Computed values

Crystal, Symmetry, Case, Theory, Remark, Result
CrFeSi2, Fm-3m, -, DFT-LDA, -, density of states within about 0.2 eV of the Fermi level 1.254 states/eV per atom; mean Fermi velocity 2.468 10⁵ m/s; spin polarisation near the Fermi level -34.04 %; largest spin moment on one atom 0.542 μB
Ir-Co-Ag compound IrCo₄Ag₃, P3m1, -, r2SCAN meta-GGA, -, density of states within about 0.2 eV of the Fermi level 0.694 states/eV per atom; spin polarisation near the Fermi level -47.76 %; largest spin moment on one atom 1.975 μB
NiRhAl2, Fm-3m, -, PBEsol+SOC, -, density of states within about 0.2 eV of the Fermi level 0.597 states/eV per atom
Mg-Hf-Pt-Zn compound MgHf₂Pt₄Zn, R3̄m, -1.2% uniaxial strain along [0001], HSE06 hybrid DFT, -, "density of states within about 0.2 eV of the Fermi level 0.395 states/eV per atom; energy relative to the unstrained cell 1.564 meV/atom; uniaxial stress, positive in tension -2.447 GPa"
FeNiF6, R-3, at 8 GPa, mBEEF, -, density of states within about 0.2 eV of the Fermi level 0.255 states/eV per atom; spin polarisation near the Fermi level 100 %; largest spin moment on one atom 4.026 μB
Sn7Si2C, R3m, -, r2SCAN meta-GGA, -, density of states within about 0.2 eV of the Fermi level 0.244 states/eV per atom
LaY₂B₆ (lanthanum yttrium boride), R3̄m, -, DFT (PBEsol), -, density of states within about 0.2 eV of the Fermi level 0.442 states/eV per atom
Y-Pd-In compound Y₃PdIn₅, P6̄2m, "+1.5% uniaxial strain along [1-100], other dimensions held", HISS, -, "density of states within about 0.2 eV of the Fermi level 0.240 states/eV per atom; energy relative to the unstrained cell 2.245 meV/atom; uniaxial stress, positive in tension 1.972 GPa"
Co-Ni-Zn compound CoNi₂Zn, P4/mmm, -, HSE06 hybrid DFT, -, density of states within about 0.2 eV of the Fermi level 0.389 states/eV per atom; spin polarisation near the Fermi level -56.96 %; largest spin moment on one atom 2.017 μB
Zr₂Fe₂RhPdAl₂, P4̄m2, on the lattice of Ti2Fe2RhPdAl2, HSE06 hybrid DFT, -, density of states within about 0.2 eV of the Fermi level 0.293 states/eV per atom
NbPt2Se4Te2, Cm, -1% uniaxial strain along [010], EV93, -, density of states within about 0.2 eV of the Fermi level 0.462 states/eV per atom
Pd-Al compound Pd₇Al, P1̄, -, r²SCAN+SOC, -, density of states within about 0.2 eV of the Fermi level 1.135 states/eV per atom
Ti₄TaC₅ (titanium tantalum carbide), I4/m, at 15 GPa, DFT (PBEsol), -, density of states within about 0.2 eV of the Fermi level 0.218 states/eV per atom
ZnPo, Fm-3m, -, DFT-LDA, -, density of states within about 0.2 eV of the Fermi level 0.588 states/eV per atom; mean Fermi velocity 7.443 10⁵ m/s; shear modulus (Hill average) 22.35 GPa; Young's modulus (Hill average) 59.85 GPa; Poisson's ratio (Hill average) 0.339; longitudinal speed of sound in a polycrystal 3.138 km/s
Ti-Pd compound TiPd₂, I4/mmm, at 20 GPa, AM05, -, density of states within about 0.2 eV of the Fermi level 0.616 states/eV per atom; mean Fermi velocity 3.636 10⁵ m/s
BaMn₂NP, Cmcm, at 7.5 GPa, DFT (PBEsol), not the ground state, density of states within about 0.2 eV of the Fermi level 0.754 states/eV per atom; spin polarisation near the Fermi level -20.35 %; largest spin moment on one atom 0.999 μB